Task: estimate the r2SCAN meta-GGA result for the (013) face of MgCoNi (Imma).
Answer: WF 4.03 eV

Q: What does r²SCAN+rVV10 give for the (001) face of Sr2Pt2Cd (Immm)?
A: The WF is 2.39 eV.

Q: What does r2SCAN meta-GGA give for the (100) surface of L10 PdAu (P4/mmm)?
A: The WF is 5.05 eV.

Q: What does r2SCAN meta-GGA give for the (101) face of Ti4NbGe3 (I4/mcm)?
A: The WF is 3.83 eV.